{"formula": "HfZn3", "sg": "Pm-3m", "xc": "PET-OMAD-S (machine-learned potential)", "lowest Γ-point phonon frequency excluding acoustic modes (imaginary reported as negative) [1/cm]": 107.1}
{"formula": "33R-SiC", "sg": "R3m", "case": "+0.8% uniaxial strain along [0001]", "measured": "unstrained SiC (4H, P63mc): hole mass = 1 m_e (density-of-states)", "xc": "DFT (PBEsol)", "directionally averaged hole effective mass (harmonic mean) [m₀]": 0.716, "strain energy [meV/atom]": 1.083, "uniaxial stress (tension positive) [GPa]": 4.211}
{"formula": "ZnSnAl4O8", "sg": "C2/m", "xc": "SevenNet-l3i5 (machine-learned potential)", "average volume per atom [Å^3/atom]": 10.9}
{"formula": "ordered CoGe0.5Si0.5", "sg": "P21, monoclinic", "case": "biaxially strained by +1% in the (001) plane", "xc": "SevenNet-0 (machine-learned potential)", "strain energy [meV/atom]": 1.654, "mean in-plane stress σ∥ (positive = tensile) [GPa]": 2.213}
{"formula": "SnGeSi6", "sg": "P-42m", "case": "at 6 GPa", "xc": "DFT (PBEsol)", "average volume per atom [Å^3/atom]": 20.5}
{"formula": "Bi2SbTe3", "sg": "P3m1, trigonal", "xc": "PBE+D3(BJ)", "a [Å]": 4.378, "c [Å]": 23.79, "mass density [g cm⁻³]": 7.758, "mean distance to the closest neighbouring atom [Å]": 3.071}
{"formula": "Cu2InAlO4", "sg": "P312, trigonal", "xc": "DFT (PBE)", "energy relative to the P-3m1 ordering [meV/atom]": -52.43}
{"formula": "Pb6C5Ge", "sg": "P3m1, trigonal", "xc": "DFT-LDA", "E_form [eV/atom]": 1.30}